First-principles data

Q: What does PBEsol give for BaFe<sub>2</sub>HfO<sub>6</sub> in R32?
A: The magnetic moment per atom is 0.61 μ_B/atom.